Crystal, System, Method, Bond angle Si-O-Si [degrees]
Si, "O interstitial defect adjacent to an O interstitial defect (Oᵢ–Oᵢ), charge 0, Cs symmetry, atom: the other of the defect's two O, with 2 Si as neighbours", r²SCAN, 133